Calculated properties

Calculations on the Ca–C complex (Ca_Ga–C_O) in beta-gallium(III) oxide (charge 0, spin 1/2, on the O site with 3 Ga at a mean 1.91 Å and the Ga site with 6 O at a mean 2.00 Å, about C1 symmetry, nucleus: Ga with 3 O at 1.84 to 1.87 Å and 1 C at 1.95 Å, 1.95 Å from the atom with the most spin) with DD-PBE0 on HSE06 geometries yield a ⁶⁹Ga quadrupolar coupling constant CQ of -35.7 MHz and an integrated spin magnetization in the atom's Voronoi volume of 0.013 electrons.
With RPBE//rev-vdW-DF2, we obtain for NH₂ adlayer on the Al-terminated Ni₂Al₃ (101̄1) facet (simulation cell of 1.21 nm² in the surface plane) (remark: not checked against measurements; the surface itself rearranges; at best metastable in rev-vdW-DF2) an average formation energy per adsorbate with respect to NH₃ and H₂ gases, 14.9 adsorbates/nm² of 0.26 eV.
Calculations on the second transition state in the aqueous cleavage of the Si-O bond of Si(OH)3-OGe(OH)3 (a cluster model of SiGe's oxide) by OH⁻ with N(CH3)4⁺ (3 further explicit waters, etchant at 1 mol/L, its parts already together, associative path; at this point: Si-O breaks) with ωB97M-V/SMD//B3LYP-D4 yield a Si-O WBO (bond to leaving group) of 0.25, an intrinsic atomic orbital (IAO) charge on the Si center of 1.88 e and an IAO-derived partial atomic charge on the O being displaced of -0.98 e.
Calculations on an O atom (neighbours Zn at 1.91 Å (which has 3 O), Ga at 1.93 Å (4 O), Zn at 2.12 Å (4 O), In at 2.26 Å (5 O); 2.48 Å from the defect) at an O vacancy (charge +2; the missing O was bonded to 2 In and 1 Zn; nearest metals In at 2.2 Å, In at 2.4 Å, Zn at 2.6 Å, Zn at 3.7 Å and Zn at 3.7 Å) in InGaZnO₄ (amorphous, low density, 5.53 g/cm³) with LAK with a full core hole on r2SCAN geometries (remark: such values missed their lab check; a learned potential made the glass) yield an O K-edge NEXAFS onset shift referenced to the same atom without the defect of -0.34 eV and a ΔE_centroid (O K-edge XAS, relative to the same atom without the defect) of -0.32 eV.
With r2SCAN+rVV10, we obtain for the clean Mo(211) surface after uptake of 4.1 Br atoms/nm² (lateral cell area of 0.97 nm²) (remark: from a provisional projection; r2SCAN+rVV10's magnetism here may be an artefact) an ICOHP(Br-Mo), mean for added Br bonded to 2 Mo of -2.58 eV and an average Br–Mo ICOBI of added Br atoms coordinated to 2 Mo of 0.42.
With transition-state theory on HSE06-D3(BJ)//r2SCAN+rVV10 with a CCSD(T) cluster correction, we obtain for the etch step (*O)3SiCl + HF(g) + NH3(g) → (*O)2SiClF + *OH + NH3(g) (HF breaking the Si-O back bond, with NH3 as the proton's relay) on α-cristobalite SiO2(101) with 4.9 Cl per nm² (1.63 nm² cell) (remark: r2SCAN+rVV10 missed its lab check on barriers; the products lie above the transition state) a log10 of the elementary-step rate constant in s⁻¹ from the adsorbed state at T = 25 °C of -2.2, a log10 of the elementary-step rate constant in s⁻¹ from the adsorbed state at T = 250 °C of 3.4 and a log10 of the elementary-step rate constant in s⁻¹ from the adsorbed state at T = 600 °C of 6.4.
Calculations on a Ga substitutional on C in hexagonal molybdenum monocarbide (space group P6̄m2) (Δμi ≤ 0 and vacancy E_f ≥ 0 as the only bounds on the rich limits, no limits from other compounds) with RPBE on r2SCAN geometries (remark: not checked against measurements) yield a solution energy of Ga under Mo-rich conditions, relative to bulk Ga of 4.49 eV and a solution energy of Ga under C-rich conditions, relative to bulk Ga of 4.86 eV.
With DD-PBE0, we obtain for interstitial oxygen in amorphous indium gallium zinc oxide (In:Ga:Zn = 2:3:1) (where the defect of charge 0 is a peroxide species, first O coordinated to Ga at 1.97 Å and In at 2.33 and 2.57 Å, second to In at 2.28 and 2.43 Å) (remark: a learned potential made the glass; not checked against measurements, and a related check on crystals missed; one site in one model) a (0/2−) charge transition level below the CBM of 1.63 eV and a (0/2−) charge transition level above the VBM of 2.21 eV.